{"compound": "4H-SiC", "space_group": "P63mc", "system": "Ge on Si's site next to O on C's site, 4H polytype, charge +1, spin 1/2, on the hexagonal site of C and the quasi-cubic site of Si, about Cs symmetry, nucleus: O with 3 Si at 1.83 to 1.85 Å, part of the defect, 2.56 Å from the atom with the most spin", "method": "r²SCAN on HSE06 geometries", "¹⁷O quadrupole coupling constant [MHz]": 6.28, "Voronoi spin population of the atom [electrons]": 0.121}
{"compound": "a-InGaZnO4 (cooling rate 3 K/ps)", "system": "O atom (bonded to 1 In and 2 Ga; 3.35 Å from the defect) at interstitial H (charge +1; as a hydroxyl; nearest metals In at 2.6 Å, In at 2.6 Å, In at 2.6 Å, Zn at 2.7 Å and Zn at 3.0 Å)", "method": "LAK on r²SCAN geometries", "remark": "such values missed their lab check; a learned potential made the glass", "¹⁷O NMR quadrupolar coupling parameter C_Q [MHz]": 4.96}
{"compound": "surface-hydroxylated anatase TiO2(001) (4.7 OH_t/nm²)", "system": "O atom (in C6H15O3Ti; bonded to C and Ti) of the adsorbed product of the step O-Ti(OiPr)3* + H2O → O-Ti(OH)(OiPr)2* + iPrOH (earlier: Ti(OiPr)4 binds at O-H and loses OiPr as iPrOH), θ = 0.78 nm⁻²", "method": "r²SCAN ΔSCF on r²SCAN+rVV10 geometries", "remark": "not checked against measurements; the real surface's full reconstruction is left out; the product may have lower forms", "ΔEB O 1s vs. gas-phase Ti(OiPr)4 O bonded to C and Ti [eV]": 0.29, "initial-state part of the O 1s shift (relative to O bonded to C and Ti in gaseous Ti(OiPr)4) [eV]": 1.42}
{"compound": "fluorite CaF2", "system": "Na replacing Ca, M_tot = 1 μ_B at q = 0, M_tot = 0 μ_B at q = -1", "method": "HISS", "remark": "such values missed their lab check", "ħΩ (charge 0, 0/-1 configuration coordinate) [meV]": 46, "E(q = -1, Req of q = 0) − E(q = -1, Req of q = -1) [eV]": 3.67, "Huang-Rhys parameter for charge state -1, from the relaxed geometry of charge state 0": 99, "ħΩ (charge -1, 0/-1 configuration coordinate) [meV]": 35, "luminescence band width at 0 K for capture of an electron by the defect with charge 0 [eV]": 1.02}
{"compound": "amorphous multicomponent oxide with In, Ga and Zn cations in a mole ratio of 2:3:1", "system": "O atom (bonded to 2 In, 1 Ga and 1 Zn; 2.74 Å from the defect) at an O vacancy holding one H (charge +1; as H on metal; the missing O was bonded to 1 In, 1 Ga and 1 Zn; nearest metals In at 1.7 Å, Zn at 2.1 Å, Ga at 2.4 Å, In at 3.2 Å and In at 3.4 Å)", "method": "HSE06 on r²SCAN geometries", "remark": "such values missed their lab check; a learned potential made the glass; includes a lasting rearrangement of the glass", "¹⁷O NMR quadrupolar coupling parameter C_Q [MHz]": -2.45}
{"compound": "a-SiO2 terminated by OH at an areal density of 4.1 nm⁻²", "system": "band of the Si-O stretch of O bonded to Hf and Si (mixed with the C-C stretch of CH3 bonded to C; the higher in wavenumber of 2 such; one mode per cell) at the reacting site before the step (O)2Hf(NEtMe)2* + H2O → (O)2Hf(NEtMe)(OH)* + HNEtMe (earlier: Hf(NEtMe)4 binds at O-H and loses NEtMe as HNEtMe, then the grafted group loses NEtMe as HNEtMe to another O-H), cell area 1.5 nm²", "method": "PBEsol", "remark": "not checked against measurements; one small patch, and a learned potential made the glass", "IR intensity per cell with the field normal to the surface [km/mol]": 25}
{"compound": "bare amorphous Al2O3", "system": "etch step CH3Cl(g) → CH3 (on 1 O) + Cl (on 1 Al), with the surface's O-Al and O-Al formed, and O-Al parted (CH3Cl breaking its C-Cl bond), 1.11 nm² cell", "method": "rev-vdW-DF2//r²SCAN+rVV10", "remark": "not checked against measurements; one patch of a glass that a learned potential made", "E(TS) − E(adsorbed reactants) [eV]": 0.77, "TS energy relative to isolated reactants [eV]": 0.01, "backward activation energy Ea,b [eV]": 1.55}
{"compound": "bare Ni(111)", "system": "ordered monolayer of the thiol C6H6S (R-SH → RS* + ½ H2, R = phenyl), 3.85 molecules per nm², 2 per cell", "method": "optB88-vdW on rev-vdW-DF2 geometries", "remark": "not checked against measurements; a ring has leant over, and binds through its carbons", "energy change per molecule on reaction of the gas with the uncoated surface (negative if energy is released) [eV]": -1.95}
{"compound": "hydroxylated monoclinic HfO2(-111), with 2.3 terminal OH and 2.3 bridging OH per nm²", "system": "surface Hf atom (bonded to 6 O, and to O of the adsorbate; 1.6 Å below the adsorbate-free surface's top heavy atom) beside the adsorbed product of the step O-AlMeCl* + H2O → O-AlCl(OH)* + CH4 (earlier: AlMe2Cl monomer binds at O-H and loses Me as CH4), coverage 0.76 per nm²", "method": "r²SCAN ΔSCF on r²SCAN+rVV10 geometries", "remark": "its lab check passed, but had no case like this; the product may have lower forms; less sure for a transition metal in a compound", "Hf 4f7/2 relative binding energy (substrate line set to zero) [eV]": 0.23, "Hf 4f7/2 initial-state shift vs. the substrate line [eV]": 0.10, "ΔBE_final(Hf 4f7/2) vs. substrate peak [eV]": 0.13}
{"compound": "unpassivated clean GaP(110) surface", "system": "reaction N (adatom) + P (top layer) → N (top layer) + P (adatom) (incorporation of an adatom), 1.25 nm² surface cell", "method": "r²SCAN+rVV10", "remark": "includes a rearrangement of the surface", "average N–host bond length for N in the top layer [Å]": 1.87}
{"compound": "AlN in the NaCl (B1) structure containing 16.7% lithium and 16.7% tantalum on the metal sites", "system": "relaxed lattice parameters and positions (zero stress), one Al32Li8Ta8N48 SQS, no configurational averaging", "method": "PBEsol", "remark": "the same calculation in r2SCAN+rVV10 missed its lab check", "energy relative to the wurtzite phase [meV per formula unit]": -80.3}
{"compound": "reaction Rh(EtCp)(cod)* → Rh(cod)* + (EtCp)* on Rh(111) precovered with 7.6 O per nm²", "system": "1.57 nm² cell, cod: 1,5-cyclooctadiene", "method": "rev-vdW-DF2", "remark": "this method missed its lab check on clean surfaces' barriers; includes a transfer of charge that depends on the cell, and is probably overstated; the layer has a lower arrangement that the search missed; the layer rearranges into a higher form than its reference, and a lower one may exist; the search may have missed a lower arrangement of the layer; the saddle is mainly another motion than the bond's breaking", "activation energy from the adsorbed reactant [eV]": 1.25}
{"compound": "free-standing (-111) slab of monoclinic (P21/c) Hf0.5Zr0.5O2 with 6 cation layers", "system": "Ca-doped on Hf sites, 1 Ca and 1 O vacancy per 44 Å² cell, Hf and Zr alternating by plane, bare, dopants in the outermost cation layer", "method": "r²SCAN on r²SCAN+rVV10 geometries", "remark": "not checked against measurements", "doping energy per Ca atom, rock-salt CaO source and m-HfO2 sink [eV per Ca]": -0.612, "E_vac offset change vs. undoped film (dopant-side face − far face) [eV]": -0.84}
{"compound": "a Si vacancy near the interface of SiO2 on Si0.75Ge0.25(110) strained to Si", "system": "6.5 Å into the Si0.75Ge0.25 from interface 2, at a site bonded to 2 Ge + 2 Si", "method": "r²SCAN", "remark": "one site in one model; one charge is only metastable; a nearby site is lower; a lower state of another sort isn't counted; the defect moves or rebonds away from this site; the same calculation in HSE06 missed its lab check", "(-2/-3) charge transition level above the VBM of Si0.75Ge0.25 [eV]": 0.89}
{"compound": "bismuth in place of an tungsten atom in amorphous Ta40W35Si25", "system": "average over sites", "method": "RPBE on r²SCAN geometries", "remark": "not checked against measurements; a learned potential made the glass; only 1 site gave a value; sites were chosen for an easy hop of the host's atom", "migration barrier into a neighboring W vacancy [eV]": 0.16}
{"compound": "a-InZnO (In:Zn = 5:1)", "system": "O atom (bonded to 3 In; 3.53 Å from the defect) at an O vacancy holding one H (charge -1; as H on metal; the missing O was bonded to 4 In; nearest metals In at 1.9 Å, In at 2.0 Å, In at 2.3 Å, In at 2.9 Å and Zn at 3.7 Å)", "method": "r²SCAN", "remark": "such values missed their lab check; a learned potential made the glass; it may ionize in a larger cell; metals trap two of the electrons, and in HSE06 such forms are almost never as stable as charge +1", "¹⁷O NMR quadrupolar coupling parameter C_Q [MHz]": 4.16, "asymmetry parameter η of the electric field gradient tensor": 0.33}
{"compound": "B1-MgO/B1-CaO (111) superlattice", "system": "(m, n) = (3, 1) cation planes, stress σ = 0, SG R-3m, pc axes a ≤ b ≤ c", "method": "LDA", "remark": "the same calculation in r2SCAN+rVV10 missed its lab check", "soft phonon frequency for polarization along a [1/cm]": 359, "polar soft-mode frequency ωSM along b [1/cm]": 359, "frequency of the soft mode polarized along c [1/cm]": 359, "soft-mode share of the a-axis lattice permittivity": 0.11, "soft-mode fraction of the ionic dielectric constant along b": 0.11, "soft-mode fraction of the ionic dielectric tensor component ε_ion,cc": 0.11}
{"compound": "diamond cubic Si", "space_group": "Fd-3m", "system": "interstitial N next to interstitial O, net spin 1 μB at charge 0 and 0 μB at charge -1", "method": "HISS", "remark": "one charge is never the lowest (negative U)", "configuration coordinate displacement ΔQ for the 0/-1 transition [amu^½ Å]": 2.38, "largest atom displacement on changing charge state, 0/-1 [Å]": 0.31}
{"compound": "SiH3CH3(ads) → SiH2CH3(ads) + H(ads) on iPr-dad-precovered (0.6 nm⁻²) Co/Si-terminated CoSi(100)", "system": "1.56 nm² cell, iPr-dad: 1,4-diisopropyl-1,4-diazabutadiene", "method": "rev-vdW-DF2", "remark": "this method missed its lab check on clean surfaces' barriers; an adsorbed state may be short-lived; it may split as it lands", "activation energy from the adsorbed reactant [eV]": 0.23}
{"compound": "ordered Hf0.5Zr0.5O2", "space_group": "No. 7", "system": "defect pair of Sr replacing Hf and Si replacing Hf, polar orthorhombic phase, Hf and Zr in alternate (001) planes, charge -1, spin 1/2, about C1 symmetry, nucleus: Zr with 7 O at 2.05 to 2.27 Å, 2.27 Å from the atom with the most spin", "method": "HSE06", "remark": "this charge is never the stable one; the isotropic part is numerically unsure by about 3 MHz; the isotropic part lacks core polarization", "⁹¹Zr principal hyperfine coupling constant of smallest magnitude [MHz]": 9.93, "A(⁹¹Zr) principal value (middle in magnitude) [MHz]": 10.7, "A(⁹¹Zr) principal value (largest in magnitude) [MHz]": 11.6}
{"compound": "reaction Mo(CH2CHCH2)Cp(CO)2* → Mo(CH2CCH2)Cp(CO)2* + H* on Mo(321) precovered with 1.8 (Cp) per nm²", "system": "surface cell area 1.67 nm²", "method": "r²SCAN+rVV10//rev-vdW-DF2", "remark": "the same calculation in rev-vdW-DF2 missed its lab check on clean surfaces' barriers; the clean surface was searched harder than the layer; it binds differently on the clean surface", "coverage-induced shift of the transition-state energy from its clean-surface value, both relative to the gas phase [eV]": 0.93}
{"compound": "amorphous In-Ga-Zn oxide (In:Ga:Zn = 1:3:6)", "system": "O atom (bonded to 2 In and 2 Zn; 3.70 Å from the defect) at an O vacancy holding one H (charge -1; as H on metal; the missing O was bonded to 1 In, 1 Ga and 2 Zn; nearest metals Zn at 1.5 Å, Ga at 1.7 Å, Zn at 2.0 Å, In at 2.6 Å and Ga at 3.5 Å)", "method": "HSE06 on r²SCAN geometries", "remark": "such values missed their lab check; a learned potential made the glass; metals trap two of the electrons, and in HSE06 such forms are almost never as stable as charge +1", "¹⁷O NMR quadrupolar coupling parameter C_Q [MHz]": -2.43}
{"compound": "amorphous multicomponent oxide with In, Ga and Zn cations in a mole ratio of 2:1:1", "system": "O atom (bonded to 1 In and 2 Ga; 2.80 Å from the defect) at an O vacancy holding one H (charge -1; as H on metal; the missing O was bonded to 1 In and 2 Ga; nearest metals Ga at 1.9 Å, Ga at 2.0 Å, In at 2.3 Å, In at 3.0 Å and Zn at 3.5 Å)", "method": "r²SCAN", "remark": "not checked against measurements; a learned potential made the glass; it may ionize in a larger cell; metals trap two of the electrons, and in HSE06 such forms are almost never as stable as charge +1; without the cell's charged background, about 0.2 eV higher per unit of positive charge; with the core hole its sign may differ", "initial-state O 1s binding energy relative to the average for oxygen in the defect-free film [eV]": 0.00, "initial-state chemical shift of the O 1s XPS binding energy from the same atom's defect-free value [eV]": 0.03}
{"compound": "bilayer of GaSe-type GaInS2 (S-Ga-In-S from the bottom) in AbbA CaaC stacking", "system": "stacking listed bottom to top, anions in uppercase", "method": "r²SCAN+rVV10", "remark": "not checked against measurements", "ΔE_stack w.r.t. AbbA BccB [meV per unit cell]": 3.12, "potential step ΔV (upper minus lower vacuum) [mV]": -788.0, "2D electron density lost by the bottom layer to the top layer [×10¹² cm⁻²]": -0.91}